DFT results

Compound & Space group & System & Functional & Remark & Result \\
\hline
CuAu-ordered AlGaAs2 & P-4m2 & - & GFN1-xTB (tight binding) & - & volume 22.8 Å³ per atom \\
cubic TlLiNa2F6 & Fm-3m & - & PET-OMAD-S (machine-learned potential) & - & volume 13.9 Å³ per atom \\
TaN & P63mc & - & SCAN & doubtful & mean Fermi velocity 3.001 10⁵ m/s \\
Sb2Te3 & - & sheet, -2% biaxial strain in its plane & PBE+D4 & - & electron affinity 3.79 eV \\
alpha-quartz GeO2 & P3221 & +1.5% biaxial strain in the (11-20) plane & DFT (PBE) & - & energy relative to the unstrained cell 1.445 meV/atom; mean in-plane stress, positive in tension 1.252 GPa \\
AgTlI2 & I4/mcm & -1% biaxial strain in the (001) plane & LDA (VWN) & - & calculated smallest direct gap 1.251 eV \\
cubic TaBaSbO6 & F-43m & - & MACE-MPA-0+D3(BJ) (machine-learned potential) & - & lowest optical phonon at the zone centre (negative if imaginary) 131.0 cm⁻¹ \\
γ-CuTi & - & -1% biaxial strain parallel to (100) & DFT (PBE) & doubtful: it includes the strain energy of another functional's geometry & energy relative to the unstrained cell 5.532 meV/atom \\